Within PBE with harmonic transition-state theory and trapping, H in W (c_Hf = 20 ppm, T = 270 °C) is found to have a common logarithm of the apparent diffusivity in square meters per second of -8.530 and a log10 of the permeability in mol m⁻¹ s⁻¹ Pa^(−1/2) of -18.07.